Q: What does r2SCAN with semicore states give for an O atom (bonded to 2 Ga and 2 Zn at 1.84 to 2.18 Å) in amorphous gallium zinc oxide with an atomic Ga:Zn ratio of 1:1 (undefected host, quenched structure no. 2) (remark: such values missed their lab check; a learned potential made the glass)?
A: The oxygen-17 quadrupolar coupling C_Q is 3.40 MHz.

Q: What does HSE06 on r2SCAN geometries give for an O atom (bonded to 1 In and 2 Ga; 2.82 Å from the defect) at interstitial H (charge -1; as H on metal; nearest metals Ga at 1.6 Å, Ga at 2.4 Å, Zn at 2.5 Å, Zn at 3.0 Å and In at 3.5 Å) in amorphous In-Ga-Zn-O (In:Ga:Zn = 2:2:1) (remark: such values missed their lab check; a learned potential made the glass; usually not the lowest form at this charge; includes a lasting rearrangement of the glass)?
A: The oxygen-17 quadrupolar coupling C_Q is 5.92 MHz.

Q: What does LAK on r2SCAN geometries give for an O atom (bonded to 3 In; 2.88 Å from the defect) at interstitial H (charge -1; as H on metal; nearest metals Zn at 1.7 Å, In at 1.9 Å, Zn at 3.2 Å, Ga at 3.3 Å and Ga at 3.3 Å) in amorphous In-Ga-Zn-O (In:Ga:Zn = 1:1:2) (remark: such values missed their lab check; a learned potential made the glass; usually not the lowest form at this charge)?
A: The oxygen-17 quadrupolar coupling C_Q is 5.69 MHz.

Task: estimate the LAK on r2SCAN geometries result for an O atom (bonded to 1 Ga and 3 Zn; 2.75 Å from the defect) at an O vacancy holding two H (charge +2; as one H on metal and a hydroxyl; the missing O was bonded to 2 In and 1 Zn; nearest metals In at 2.1 Å, In at 2.1 Å, Zn at 2.6 Å, Zn at 3.6 Å and Zn at 3.6 Å) in reduced-density amorphous InGaZnO4 (ρ = 5.53 g cm⁻³) (remark: such values missed their lab check; a learned potential made the glass).
Answer: oxygen-17 quadrupolar coupling C_Q 2.54 MHz

Task: estimate the LAK on r2SCAN geometries result for an O atom (bonded to 3 In; 3.80 Å from the defect) at an O vacancy (charge 0; the missing O was bonded to 3 In; nearest metals In at 2.0 Å, Zn at 2.2 Å, In at 2.4 Å, In at 2.5 Å and In at 2.9 Å) in amorphous In-Ga-Zn-O (In:Ga:Zn = 5:1:3) (remark: such values missed their lab check; a learned potential made the glass; the structure isn't a minimum in HSE06; it may ionize in a larger cell).
Answer: oxygen-17 quadrupolar coupling C_Q 6.09 MHz

Task: estimate the HSE06 on r2SCAN geometries result for an O atom (bonded to 1 In and 2 Ga; 3.28 Å from the defect) at an O vacancy holding one H (charge +1; as H on metal; the missing O was bonded to 2 Ga and 1 Zn; nearest metals Ga at 1.9 Å, Zn at 1.9 Å, Ga at 2.4 Å, Ga at 2.4 Å and Ga at 3.4 Å) in amorphous In-Ga-Zn-O (In:Ga:Zn = 2:1:1) (remark: such values missed their lab check; a learned potential made the glass).
Answer: oxygen-17 quadrupolar coupling C_Q 4.17 MHz

Q: What does DFT-r2SCAN give for an O atom (neighbours Zn at 1.93 Å (which has 4 O), Zn at 1.94 Å (4 O), Zn at 1.96 Å (4 O), Zn at 2.06 Å (5 O); 3.55 Å from the defect) at an O vacancy (charge 0; the missing O was bonded to 4 Zn; nearest metals Zn at 1.5 Å, Zn at 1.6 Å, Zn at 2.3 Å, Zn at 2.4 Å and Zn at 3.6 Å) in amorphous gallium zinc oxide with an atomic Ga:Zn ratio of 1:5 (remark: such values missed their lab check; a learned potential made the glass)?
A: The oxygen-17 quadrupolar coupling C_Q is -2.12 MHz and the asymmetry parameter of the nuclear quadrupole interaction is 0.80.

Q: What does DFT-r2SCAN give for an O atom (neighbours Ga at 1.83 Å (which has 4 O), Ga at 1.86 Å (3 O), Zn at 1.93 Å (4 O); 2.71 Å from the defect) at an O vacancy (charge 0; the missing O was bonded to 3 In and 1 Ga; nearest metals Ga at 1.8 Å, In at 2.0 Å, In at 2.4 Å, In at 2.5 Å and Ga at 3.5 Å) in amorphous In-Ga-Zn oxide (In:Ga:Zn = 2:1:2) (remark: such values missed their lab check; a learned potential made the glass)?
A: The oxygen-17 quadrupolar coupling C_Q is 4.03 MHz and the asymmetry parameter of the nuclear quadrupole interaction is 0.40.

Task: estimate the HSE06 on r2SCAN geometries result for an O atom (bonded to 4 In at 2.08 to 2.57 Å) in amorphous In-Ga-Zn oxide (In:Ga:Zn = 3:1:1) (defect-free, quenched sample 3) (remark: such values missed their lab check; a learned potential made the glass).
Answer: oxygen-17 quadrupolar coupling C_Q 2.98 MHz

Q: What does LAK on r2SCAN geometries give for an O atom (bonded to 3 Ga; 2.90 Å from the defect) at an O vacancy holding two H (charge 0; as two H on metals; the missing O was bonded to 3 Ga; nearest metals Ga at 1.6 Å, Ga at 2.0 Å, Ga at 2.1 Å, Ga at 3.5 Å and Ga at 3.5 Å) in amorphous gallium zinc oxide with an atomic Ga:Zn ratio of 5:1 (remark: such values missed their lab check; a learned potential made the glass)?
A: The oxygen-17 quadrupolar coupling C_Q is 3.00 MHz.

Task: estimate the HSE06 on r2SCAN geometries result for an O atom (bonded to 2 In and 2 Zn; 3.59 Å from the defect) at an O vacancy (charge +2; the missing O was bonded to 1 Ga and 2 Zn; nearest metals Zn at 2.0 Å, Ga at 2.1 Å, Zn at 2.3 Å, In at 3.5 Å and Ga at 3.6 Å) in amorphous In-Ga-Zn-O (In:Ga:Zn = 4:2:3) (remark: such values missed their lab check; a learned potential made the glass).
Answer: oxygen-17 quadrupolar coupling C_Q 3.16 MHz

Task: estimate the DFT-r2SCAN result for an O atom (bonded to 2 In and 1 Ga; 3.08 Å from the defect) at interstitial H (charge +1; as a hydroxyl; nearest metals Zn at 2.4 Å, In at 2.5 Å, In at 2.7 Å, Ga at 3.0 Å and In at 3.0 Å) in amorphous In-Ga-Zn oxide (In:Ga:Zn = 3:1:2) (remark: such values missed their lab check; a learned potential made the glass).
Answer: oxygen-17 quadrupolar coupling C_Q 5.12 MHz and asymmetry parameter of the nuclear quadrupole interaction 0.39

Q: What does LAK on r2SCAN geometries give for an O atom (of a hydroxyl; neighbours Zn at 1.92 Å (which has 4 O), Zn at 1.99 Å (5 O); H at 0.964 Å; 0.96 Å from the defect) at interstitial H (charge +1; as a hydroxyl; nearest metals Zn at 2.4 Å, Zn at 2.5 Å, Zn at 2.7 Å, Ga at 3.1 Å and Ga at 3.1 Å) in amorphous In-Ga-Zn-O (In:Ga:Zn = 1:2:1) (remark: such values missed their lab check; a learned potential made the glass; the sign means little, as η is near 1)?
A: The oxygen-17 quadrupolar coupling C_Q is 7.33 MHz and the asymmetry parameter of the nuclear quadrupole interaction is 0.95.

Task: estimate the HSE06 on r2SCAN geometries result for an O atom (bonded to 4 In; 3.07 Å from the defect) at interstitial H (charge -1; as H on metal; nearest metals In at 1.9 Å, In at 2.2 Å, In at 2.5 Å, In at 3.4 Å and In at 3.6 Å) in amorphous In-Ga-Zn oxide (In:Ga:Zn = 10:1:1) (remark: such values missed their lab check; a learned potential made the glass; usually not the lowest form at this charge; includes a lasting rearrangement of the glass; the sign means little, as η is near 1).
Answer: oxygen-17 quadrupolar coupling C_Q -2.24 MHz

Task: estimate the HSE06 on r2SCAN geometries result for an O atom (bonded to 4 In; 3.37 Å from the defect) at an O vacancy holding two H (charge +2; as one H on metal and a hydroxyl; the missing O was bonded to 3 In; nearest metals In at 2.1 Å, In at 2.1 Å, In at 2.3 Å, In at 3.4 Å and In at 3.6 Å) in amorphous indium zinc oxide with an atomic In:Zn ratio of 5:1 (remark: such values missed their lab check; a learned potential made the glass; includes a lasting rearrangement of the glass).
Answer: oxygen-17 quadrupolar coupling C_Q -3.13 MHz

Task: estimate the DFT-r2SCAN result for an O atom (bonded to 2 In and 2 Zn; 3.21 Å from the defect) (the lower in coupling of 2 such) at an O vacancy holding one H (charge -1; as H on metal; the missing O was bonded to 4 In; nearest metals In at 1.9 Å, In at 2.2 Å, In at 2.3 Å, In at 2.7 Å and Zn at 2.9 Å) in amorphous indium zinc oxide with an atomic In:Zn ratio of 1:2 (remark: such values missed their lab check; a learned potential made the glass; it may ionize in a larger cell; metals trap two of the electrons, and in HSE06 such forms are almost never as stable as charge +1; the sign means little, as η is near 1).
Answer: oxygen-17 quadrupolar coupling C_Q -1.58 MHz and asymmetry parameter of the nuclear quadrupole interaction 0.90